First-principles data

[LDA] rock-salt tin(II) telluride [Fm-3m, cubic] (remark: doubtful: it includes the strain energy of another functional's geometry): total energy with respect to the I4/mmm structure = -87.28 meV/atom